DFT results

The (110) surface of MgVO3 (space group Cmcm) (9.3 Å film) was studied in LDA, where its net magnetization equals 0.2 μ_B/atom.
Within r²SCAN+rVV10, a 2D slab of HfVSnS₆ (space group Cm, no. 8) (layer number N = 1) is found to have a net magnetization of 0.1 μ_B/atom.
Co3Ni3GeSi5 (space group Pmm2) was studied in LDA, where its net magnetization equals 0.1 μ_B/atom.
Within PBEsol, the (100) surface of D022 VPd3 (space group I4/mmm) (3.8 Å film) (remark: not the ground state) is found to have a net magnetization of 0.4 μ_B/atom.
Within HSE06, the (1 0 0) facet of EuHfS₃ (space group Pnma, no. 62) (d_slab = 14.1 Å) is found to have a net magnetization of 1.4 μ_B/atom.
hcp cobalt was studied in LDA, where its net magnetization equals 1.5 μ_B/atom. As measured, it has a saturation moment per atom of 1.7 μB (bulk).
A (10-10) film of GdLa2O3 (about 9 Å thick (on the ordered crystal's own axes), with Y for the outermost La) was studied in r2SCAN, where its net magnetization equals 1.2 μ_B/atom.
The (0 0 1) facet of YFeF₆ (space group Fm3̄m, no. 225) (d_slab = 12.3 Å) was studied in HISS, where its net magnetization equals 0.6 μ_B/atom.
Within r²SCAN+D3(BJ), the (11-20) surface of Ti6WO12 (space group R-3) (9.0 Å film) is found to have a net magnetization of 0.2 μ_B/atom.
Within r2SCAN, the (1 1 0) facet of Rb₂RhCo₂S₄ (space group Fmmm, no. 69) (d_slab = 7.4 Å) is found to have a net magnetization of 0.5 μ_B/atom.
FeRhPd (space group P4/nmm, no. 129) was studied in PBEsol, where its net magnetization equals 1.0 μ_B/atom.
Within HISS, Fe₃Ni₄Ga (space group Fmmm, no. 69) is found to have a net magnetization of 1.4 μ_B/atom.
Within HSEsol, SrMn₂F₆ (space group C2/m, no. 12) (remark: not the ground state) is found to have a net magnetization of 1.1 μ_B/atom.
Within r2SCAN, the (110) surface of CoPd2Al3 (space group P4/mmm) (8.2 Å film) is found to have a net magnetization of 0.1 μ_B/atom.
Within r²SCAN-L, CoAgAl2 (space group P-3m1) is found to have a net magnetization of 0.2 μ_B/atom.
Ca₃CrN₃ (space group Cmcm, no. 63) was studied in r²SCAN+rVV10, where its net magnetization equals 0.1 μ_B/atom.